Calculated properties

Crystal, Space group, Case, measured, Method, Remark, Result
Cu2Bi2TiO4SeS, Cmcm, -, -, HSE06 hybrid DFT, -, calculated band gap 0.9 eV
Ba2AlNbO6, Fm-3m, -, -, DD-r2SCANH, -, calculated smallest direct gap 5.280 eV
NbCrPt6, P4/mmm, -, -, DFT-LDA, -, magnetic moment 0.4 μB/atom
Zr3GeO8, I-42m, -, -, HSE12, -, calculated band gap 6.3 eV
rhombohedral Ba2BiTaO6, -, -0.8% [11-20] uniaxial strain, -, DFT (PBEsol), "doubtful: the cells may differ in a second way, such as a distortion that only some of them made, so their differences needn't come from the stated change", volume 16 Å³/atom
MnCr2SiSe6, R3, -, -, r2SCAN meta-GGA, -, volume 21 Å³/atom
Sc3CoCu2Al3, P-62m, -, -, r2SCAN meta-GGA, -, density of states within about 0.2 eV of the Fermi level 0.855 states/eV per atom
YZnGa, P6_3/mmc, -, -, BEEF-vdW, -, volume 21 Å³/atom
HgWO4, I4_1/a, -, "HgWO4 (monoclinic, C2/c): density = 9.212 g/cm³", DFT (PBEsol), -, density 9.599 g/cm³; mean distance to the nearest neighbour 1.907 Å; lattice constant a 5.280 Å; lattice constant c 11.13 Å; mean distance from the Hg site to its 8 nearest neighbours 2.449 Å
Ta2Ru4CoNi, P4/mmm, -3% [001] uniaxial strain, -, HSE06 hybrid DFT, -, calculated band gap 0.0 eV
Ba3SrNb2O9, P-3m1, [0001]–[11-20] shear strain: +4.5%, -, DFT (PBEsol), -, energy relative to the unstrained cell 5.253 meV/atom; shear stress 2.438 GPa
V3NbRu2, P4/mmm, -, -, DFT (PBEsol), -, elastic constant C33 377.7 GPa; elastic constant C44 64.49 GPa; Poisson's ratio (Hill average) 0.363; longitudinal speed of sound in a polycrystal 6.136 km/s; transverse speed of sound in a polycrystal 2.849 km/s; elastic Debye temperature 398.4 K